First-principles data

* CH2CH2OH adsorbed on Ir(111) with a precoverage of 2.9 CH2CHCH2 nm⁻², supercell area of 1.03 nm²: rev-vdW-DF2 (remark: this method missed its lab check on clean surfaces) E_f [CH4(g)/H2O(g)/H2(g) reference] 1.51 eV, ΔE_ads relative to the clean surface (positive = weaker adsorption) 0.36 eV